{"compound": "Gd₂CSe", "space_group": "P6₃mc", "method": "PBE", "net magnetic moment μ [μB per atom]": 0.00}